[HSE06 hybrid DFT] SnSi3CGe3 in R3m, No. 160, point defect Ga_Sn, 1 out of 4: density of states within about 0.4 eV of the Fermi level = 0.097 states/eV per atom
[HSE06+D3(BJ)] ZrHf4S4Se6 in Cm, No. 8 (remark: doubtful: it includes the strain energy of another functional's geometry): formation energy = -1.66 eV/atom